r2SCAN gives SrRuGa3 [C2/m] an ω_p of 0.71 eV, an rms Fermi velocity ⟨v_F²⟩^(1/2) of 2.31 ×10⁵ m/s, a ρ_0 × λ of 257 ×10⁻¹⁶ Ω m², a lowest Drude plasma frequency of 0.55 eV, a max. plasma freq. of 0.84 eV and a figure of merit ρλ along the optimal transport axis of 183 ×10⁻¹⁶ Ω m².